Compound	Space group	Functional	Formation enthalpy [eV per atom]
AlMo₂PtTiW₃	P1, No. 1	r2SCAN+SOC	-0.2
AsIn₄PSb₂	I4̄, No. 82	DFT-LDA	-0.1